{"formula": "Ta3TeSe5", "sg": "Cm, monoclinic", "xc": "r2SCAN+D3(BJ)", "DOS within ~0.4 eV of E_F [states/eV per atom]": 0.356, "G_VRH [GPa]": 27.07, "VRH Young's modulus [GPa]": 66.53, "mixing energy relative to TaTe2 and TaSe2 in the C2/m structure [meV per atom]": 0.474, "Poisson's ratio (Voigt–Reuss–Hill average)": 0.229}
{"formula": "Sr2Rh4Sn3Bi", "sg": "P-4m2", "case": "neutral Sr vacancy, 30-atom cell", "xc": "LDA", "DOS within ~0.4 eV of E_F [states/eV per atom]": 0.599}
{"formula": "La2AgIr3Ge4", "sg": "C222", "case": "neutral Ge-on-Ir antisite (4-fold site), 30-atom cell", "xc": "r²SCAN", "DOS within ~0.4 eV of E_F [states/eV per atom]": 0.491}
{"formula": "Sc2Ti2BiSb", "sg": "I4mm", "case": "neutral Sc-on-Bi antisite, 30-atom cell", "xc": "r2SCAN+rVV10", "DOS within ~0.4 eV of E_F [states/eV per atom]": 1.076}
{"formula": "Ti3S4Se2", "sg": "P3m1, trigonal", "xc": "SG4", "DOS within ~0.4 eV of E_F [states/eV per atom]": 0.278}
{"formula": "ordered In0.5Ga0.5Se0.25Te0.75", "sg": "Cm, monoclinic", "xc": "OFR2", "DOS within ~0.4 eV of E_F [states/eV per atom]": 0.398}
{"formula": "ErNi2P2", "sg": "I4/mmm", "case": "Zn substituting for Ni, 25% Zn", "xc": "v2-sregTM", "DOS within ~0.4 eV of E_F [states/eV per atom]": 0.941, "spin polarization near the Fermi level [%]": -63.63, "total spin moment per cell [Bohr magnetons]": 5.234, "highest spin moment of any atom [Bohr magnetons]": 2.702}
{"formula": "Sn9Cu11CdAu3La6", "sg": "C222, orthorhombic", "xc": "MS-B86bl", "DOS within ~0.4 eV of E_F [states/eV per atom]": 0.430}
{"formula": "Rh2FeS4", "sg": "I4_1/amd, tetragonal", "xc": "r²SCAN", "DOS within ~0.4 eV of E_F [states/eV per atom]": 0.571}
{"formula": "W4VCN4", "sg": "P3m1, trigonal", "case": "neutral antisite W on the vanadium sublattice, supercell size: 40 atoms", "xc": "SG4", "remark": "doubtful: the cells may differ in a second way, such as a distortion that only some of them made, so their differences needn't come from the stated change", "DOS within ~0.4 eV of E_F [states/eV per atom]": 0.400}
{"formula": "Sn4IrNi3La2", "sg": "C222, orthorhombic", "xc": "BEEF-vdW", "DOS within ~0.4 eV of E_F [states/eV per atom]": 0.659}
{"formula": "Zn7Ag2Ca3", "sg": "R-3m, rhombohedral", "xc": "GGA-PBEsol", "DOS within ~0.4 eV of E_F [states/eV per atom]": 0.467}
{"formula": "Zn2CuPd", "sg": "Fm-3m, cubic", "case": "neutral antisite Zn on the Cu sublattice, supercell size: 32 atoms", "xc": "r2SCAN+rVV10+SOC", "DOS within ~0.4 eV of E_F [states/eV per atom]": 0.282}
{"formula": "SnTa3", "sg": "Pm-3n, cubic", "case": "W incorporated on the Ta sublattice, 1 out of 24", "xc": "BEEF-vdW", "DOS within ~0.4 eV of E_F [states/eV per atom]": 0.958}
{"formula": "LaPdGeP", "sg": "P4/nmm", "case": "neutral P vacancy, 32-atom cell", "xc": "HSE06", "DOS within ~0.4 eV of E_F [states/eV per atom]": 0.393}
{"formula": "Al2V3C", "sg": "P4_132, cubic", "case": "B incorporated on the C sublattice, 1 out of 4", "xc": "LDA", "DOS within ~0.4 eV of E_F [states/eV per atom]": 0.545}
{"formula": "PdWNb6", "sg": "I4/mmm, tetragonal", "xc": "r²SCAN", "DOS within ~0.4 eV of E_F [states/eV per atom]": 0.809}
{"formula": "La4SnSbSe2", "sg": "P2/m", "case": "neutral La vacancy (next to 1 Sb, 3 Se and 2 Sn), 32-atom cell", "xc": "r2SCAN+D3(BJ)+SOC", "DOS within ~0.4 eV of E_F [states/eV per atom]": 0.346}
{"formula": "Al3Ru2", "sg": "I4/mmm, tetragonal", "case": "As incorporated on the Ru sublattice, x_As = 5.56%", "xc": "GGA-PBEsol", "DOS within ~0.4 eV of E_F [states/eV per atom]": 0.270}
{"formula": "TiAuAl2", "sg": "P4/mmm", "case": "Zr substituting for Ti, 12.5% Zr", "xc": "HSE06", "DOS within ~0.4 eV of E_F [states/eV per atom]": 0.357}
{"formula": "Pd4Cu3Ga", "sg": "I4/mmm", "case": "neutral Pd-on-Ga antisite, 32-atom cell", "xc": "GGA-PBEsol", "DOS within ~0.4 eV of E_F [states/eV per atom]": 0.408}
{"formula": "Nb3GaC", "sg": "Cmcm", "case": "neutral Ga vacancy, 30-atom cell", "xc": "r2SCAN+SOC", "DOS within ~0.4 eV of E_F [states/eV per atom]": 0.508}
{"formula": "ZnAgPd2", "sg": "Fm-3m, cubic", "case": "Co incorporated on the Pd sublattice, 1 out of 16", "xc": "HISS", "DOS within ~0.4 eV of E_F [states/eV per atom]": 0.236, "spin polarization near the Fermi level [%]": -8.66, "highest spin moment of any atom [Bohr magnetons]": 2.758}
{"formula": "VMoSe4", "sg": "Pmma, orthorhombic", "xc": "optB86b-vdW", "DOS within ~0.4 eV of E_F [states/eV per atom]": 0.584, "spin polarization near the Fermi level [%]": -11.10, "highest spin moment of any atom [Bohr magnetons]": 0.487}
{"formula": "Zr2CN", "sg": "P3m1, trigonal", "case": "neutral Zr vacancy (site 3 of 6), supercell size: 36 atoms", "xc": "r²SCAN", "DOS within ~0.4 eV of E_F [states/eV per atom]": 0.214}
{"formula": "Sn4CuNi", "sg": "P4/mmm, tetragonal", "case": "Cd incorporated on the Sn sublattice, 1 out of 16", "xc": "WC", "DOS within ~0.4 eV of E_F [states/eV per atom]": 0.402}
{"formula": "AlHf3N", "sg": "Cmcm, orthorhombic", "case": "Mo incorporated on the Hf sublattice (14-fold site), 1 out of 18", "xc": "LDA", "DOS within ~0.4 eV of E_F [states/eV per atom]": 0.542}
{"formula": "Pt8Cr2V", "sg": "Immm, orthorhombic", "xc": "HSE06", "DOS within ~0.4 eV of E_F [states/eV per atom]": 0.462, "spin polarization near the Fermi level [%]": 17.14, "highest spin moment of any atom [Bohr magnetons]": 3.353}
{"formula": "Ba3LaSn2O9", "sg": "P-3m1", "case": "neutral La-on-Ba antisite (site 2 of 2), 30-atom cell", "xc": "optB88-vdW", "DOS within ~0.4 eV of E_F [states/eV per atom]": 0.574}
{"formula": "TiNb2Ba3O9", "sg": "P-3m1, trigonal", "case": "neutral Nb vacancy, supercell size: 30 atoms", "xc": "r²SCAN", "DOS within ~0.4 eV of E_F [states/eV per atom]": 0.478}
{"formula": "Ni3CuPdSc", "sg": "R3m, rhombohedral", "xc": "GGA-PBEsol", "DOS within ~0.4 eV of E_F [states/eV per atom]": 1.182, "mixing energy relative to ScPdNi4 and ScPdCu4 in the F-43m structure [meV per atom]": 3.617}
{"formula": "monoclinic BaIrO3", "sg": "C2/m", "case": "In substituting for Ir (site 3 of 4), 1 in 6", "xc": "GGA-PBEsol", "DOS within ~0.4 eV of E_F [states/eV per atom]": 0.468, "spin polarization near the Fermi level [%]": -10.26, "total spin moment per cell [Bohr magnetons]": 2.28, "highest spin moment of any atom [Bohr magnetons]": 0.590}